## monoclinic HfO2, Sr-on-Hf substitution neighboring a vacancy on the O sublattice, charge 0, on the O site with 3 Hf at 2.04 to 2.14 Å, atom: O with 2 Hf at 1.95 to 2.05 Å and 1 Sr at 2.27 Å, 2.3 Å from the defect
PBEsol ΔSCF on r²SCAN geometries results
remark: such values missed their lab check
core-level O 1s binding-energy shift (relative to the same site in the perfect crystal): -0.68 eV
core-level O 1s binding-energy shift (relative to the mean over O's sites in the perfect crystal): -0.91 eV